| formula | space group | case | functional | result |
|---|---|---|---|---|
| Co2MnSi0.75Sn0.25 | Fm-3m | random solid solution | r2SCAN | mean sizes of spin moments in atomic spheres (Co) 1.06 μB; mean sizes of spin moments in atomic spheres (Mn) 3.12 μB; mean sizes of spin moments in atomic spheres (Si) 0.07 μB; mean sizes of spin moments in atomic spheres (Sn) 0.05 μB |
| IrNiO4 | I41md | (110) facet, outermost layer 2 O, subsurface NiIr | r2SCAN | tensile surface stress averaged over directions 1.5 N/m |
| SnBaS2 | P21/c | (001) facet, outermost layer S, subsurface Sn | r²SCAN+rVV10 | filled surface states above valence top 0.26 eV; empty surface states below conduction bottom 0.44 eV; tensile surface stress averaged over directions 0.2 N/m |
| zinc-blende GaAs | F-43m | As on Ga's site next to In on Ga's site | HSE06 | net spin moment (charge +2) 0 μB; net spin moment (charge +1) 1 μB; net spin moment (charge 0) 0 μB |